Calculated properties

Q: What does HSE06 give for Hf1 Mo5 (P4/mmm)?
A: The bulk modulus is 241 GPa.

Task: estimate the MACE-MPA-0 (machine-learned potential) result for La1 Mg2 O2 Sc3 Zr2 (Fmmm).
Answer: bulk modulus 99 GPa

Q: What does PET-MAD-S 1.6 (machine-learned potential) give for As1 P2 Ta3 (Fdd2)?
A: The bulk modulus is 173 GPa.

Task: estimate the MACE-MPA-0 (machine-learned potential) result for Ag1 La1 Pt2 Si2 (P3̄m1).
Answer: bulk modulus 118 GPa

Task: estimate the PET-OMat-S (machine-learned potential) result for Cs1 Na2 S1 Sb1 Se3 (Cm).
Answer: bulk modulus 16 GPa

Q: What does PET-OMat-S (machine-learned potential) give for Fe1 Mn1 Ru4 Zr2 (I4/mmm)?
A: The bulk modulus is 192 GPa.

Task: estimate the PET-OMat-S (machine-learned potential) result for S4 Te3 Zn7 (R3m).
Answer: bulk modulus 53 GPa

Task: estimate the SevenNet-l3i5 (machine-learned potential) result for Ag2 La1 Sb2 Sr1 (P3̄m1).
Answer: bulk modulus 50 GPa

Task: estimate the MACE-MPA-0 (machine-learned potential) result for RuCoAl2 (Cmmm).
Answer: bulk modulus 188 GPa

Q: What does PBEsol give for Mg2 Ru2 Y1 (I4/mmm)?
A: The bulk modulus is 87 GPa.

Task: estimate the PBEsol result for Hf3 Ir2 Ta1 Ti6 (R3m).
Answer: bulk modulus 160 GPa

Q: What does HISS give for Zn1 Zr5 (P6̄2m)?
A: The bulk modulus is 97 GPa.

Q: What does PBEsol give for F6 Fe1 Rb1 (R3̄m)?
A: The bulk modulus is 15 GPa.

Task: estimate the PET-OMAD-S (machine-learned potential) result for Au2 Ba1 S2 Se2 Sn1 (C2).
Answer: bulk modulus 31 GPa

Task: estimate the r2SCAN result for ordered Al₀.₅In₀.₅N (Pmc2₁).
Answer: bulk modulus 173 GPa

Q: What does PBEsol give for La5YO9 (P3m1)?
A: The bulk modulus is 127 GPa.

Q: What does SevenNet-l3i5 (machine-learned potential) give for Ca2IrZn6 (P-3m1)?
A: The bulk modulus is 57 GPa.

Task: estimate the PBEsol result for Be1 S2 Zn1 (I4̄2d).
Answer: bulk modulus 88 GPa

Task: estimate the PET-OMat-S (machine-learned potential) result for ordered Mg₀.₅Zn₀.₅PbAs₂ (I4̄).
Answer: bulk modulus 43 GPa

Task: estimate the PBEsol result for Cu1 Y4 Zn1 (P4/mmm).
Answer: bulk modulus 55 GPa

Q: What does HSE06 give for Ba1 La1 S1 Te1 (C2/m)?
A: The bulk modulus is 50 GPa.

Q: What does r2SCAN give for BaAg2HfS4 (I222)?
A: The bulk modulus is 38 GPa.

Task: estimate the HISS result for Al1 La1 Y1 Zn1 (F4̄3m).
Answer: bulk modulus 58 GPa

Q: What does PET-OMAD-S (machine-learned potential) give for ordered In₀.₅Al₀.₅P₀.₂₅Sb₀.₇₅ (P3m1)?
A: The bulk modulus is 50 GPa.